Computed values

In3Te4 (P-43m), Pb_In, 1 in 12; vdW-DF3-opt2 (remark: doubtful: it includes the strain energy of another functional's geometry); substitution energy: -0.09 eV
Ca2LaAl9 (R-3m), Mg substituting for Ca, 1 in 8; r²SCAN; length of lattice vector a: 5.640 Å; lattice parameter c: 26.59 Å; average distance from the dopant site to its 16 nearest neighbors: 3.326 Å; atomic volume change ΔΩ/Ω_0: -0.729 %
Ge3Si (R3m), In_Ge (site 1 of 6), 1 in 24; r²SCAN (remark: doubtful); calculated widest DOS gap near the Fermi level E_F: 0.201 eV
CaMgScIn (F-43m), Y substituting for Sc, 1 in 8; PET-OMat-S (machine-learned potential); substitution energy: -0.21 eV
MgNbGa2 (P4/mmm), Cd_Mg, 1 in 8; r²SCAN+rVV10; substitution energy: 0.54 eV
Mo6Ag (010) surface (Fmmm), 10.9 Å film; AM05; E_vac − E_F: 4.25 eV
NbTa4Mo4 (Imm2); r²SCAN+D3(BJ); E_form: -0.16 eV/atom
Hf2TaC2N (P3m1), neutral N-on-C antisite (next to 3 Hf and 3 Ta), 54-atom cell; r²SCAN; electronic density of states near the Fermi level (within about 0.4 eV): 0.252 states/eV per atom
SiGe2 (C222_1); GFN1-xTB (tight binding); atomic volume: 21.6 Å3/atom
NiAs-type SnCu (P63/mmc), Ga substituting for Cu, 1 in 16; HSE06 (remark: doubtful); electronic density of states near the Fermi level (within about 0.4 eV): 0.283 states/eV per atom
CaSnO3 (R-3), Mn substituting for Sn, 1 in 6; TASK; cell spin magnetic moment: 3 μ_B; largest local magnetic moment (spin contribution): 3.194 μ_B
Zr3Sn (Cmcm); PBEsol; electronic density of states near the Fermi level (within about 0.2 eV): 0.967 states/eV per atom
Ru3Pt2Ni (010) surface (Cm), 8.1 Å film; r²SCAN (remark: doubtful); E_vac − E_F: 4.71 eV
YCu2As2 (11-20) surface (P-3m1), 6.0 Å film; r²SCAN; electronic density of states near the Fermi level (within about 0.2 eV): 0.655 states/eV per atom
Cu2Sb3 (R-3c), (10-11) surface, 8.4 Å film; HSE06; calculated bandgap: 0.00 eV
Ba2SrCa (P4mm), Mg substituting for Ba (next to 8 Ba, 4 Ca and 2 Sr), 1 in 16; HSE06; substitution energy: 0.45 eV
BaSrGe2 (Pmc2_1), neutral V_Ba, 32-atom cell; r²SCAN; electronic density of states near the Fermi level (within about 0.4 eV): 0.318 states/eV per atom
Pd6Ge2Sb (P31m), Al_Sb, 1 in 6; PBEsol (remark: doubtful); substitution energy: -1.37 eV
Co2PtNi2 (C2/m); PET-OMat-S (machine-learned potential); bulk modulus B: 169 GPa
Si4C3Ge (Pmc2_1), neutral Ge_Si (next to 2 C), 32-atom cell; LDA; calculated widest DOS gap near the Fermi level E_F: 0.554 eV; calculated energy gap between occupied and unoccupied states: 0.554 eV
RhCo2Ni (P4mm), neutral Rh_Co (next to 8 Co and 4 Ni), 32-atom cell; r²SCAN; average outward movement of the atoms coordinating the defect site: 0.041 Å; largest host-atom relaxation distance: 0.055 Å
Sc3PdAl3Si2 (P-62m); r²SCAN+D3(BJ); E_form: -0.87 eV/atom
Ti2NbAl9 (I4/mmm), Hf_Ti, 1 in 8; r²SCAN; length of lattice vector a: 3.832 Å; lattice parameter c: 25.83 Å; average distance from the dopant site to its 12 nearest neighbors: 2.853 Å; atomic volume change ΔΩ/Ω_0: 0.738 %
Cd3SnSe4 (P4/mmm), neutral Sn_Cd (site 2 of 2), 32-atom cell, from the pure elements; BEEF-vdW (remark: doubtful: it includes the strain energy of another functional's geometry); formation energy E_f: 0.30 eV
BaPd2Al5 (010) surface (Immm), 11.0 Å film; r²SCAN; surface energy σ: 1.17 J/m2
ZnSe (Cm), Cd_Zn (site 3 of 6), 1 in 18; HSE06; calculated widest DOS gap near the Fermi level E_F: 2.346 eV; calculated energy gap between occupied and unoccupied states: 2.346 eV; vs measured: undoped ZnSe (F-43m): band gap 2.58 eV (298 K)
Ta5BGe3 (P6_3/mcm); r²SCAN; electronic density of states near the Fermi level (within about 0.4 eV): 0.402 states/eV per atom
TiWCN (P3), vanadium atom occupying a Ti lattice site (site 3 of 3), 1 in 9; PBEsol; electronic density of states near the Fermi level (within about 0.4 eV): 0.335 states/eV per atom
Y6Se2S3 (C2/m), La substituting for Y (next to 6 S), 1 in 18; HSE06; substitution energy: -0.23 eV
TiSi4C5 (Cm), B_Si (site 4 of 4), 1 in 12; r²SCAN; substitution energy: 2.94 eV
NbIr (P4/mmm); r²SCAN-L; electronic density of states near the Fermi level (within about 0.4 eV): 0.827 states/eV per atom
Ag4Cd2Ge2SeSTe6 (Pm); r²SCAN; calculated bandgap: 0.00 eV